crystal  space group  method  ΔH<sub>f</sub> [eV per atom]
orthorhombic Ru<sub>5</sub>Ge  Cmmm  GGA-PBEsol  0.1